According to r2SCAN, CoPtO2 (R-3m) (delafossite structure, in shear on (0001) along [01-10], other stresses relaxed) has a d(Pt–O) of the most stretched bond at shear strain γ = 17.5% of 2.022 angstrom, a d(Pt–O) of the most stretched bond at shear strain γ = 21% of 2.034 angstrom, a d(Pt–O) of the most stretched bond at shear strain γ = 24.5% of 2.049 angstrom, a d(Pt–O) of the most stretched bond at shear strain γ = 28% of 2.069 angstrom, a d(Pt–O) of the most stretched bond at shear strain γ = 31.5% of 2.096 angstrom and a d(Pt–O) of the most stretched bond at shear strain γ = 35% of 2.132 angstrom.